DFT results

When the recoil ejection of TiO4 from the surface of O-modified TiN(100) (8.4 O nm⁻² added to the bare surface) (kick along the outward normal to the group TiO4 as a whole with ligands that it shared with its neighbours, which has 1 Ti-N and 4 O-Ti bonds to the surface and whose Ti lies 0.25 Å below the highest atom, 0.71 nm² cell at 0 K) is calculated with r2SCAN, the mean Bader charge on the bonded Ti neighbors before the kick is 2.05 e.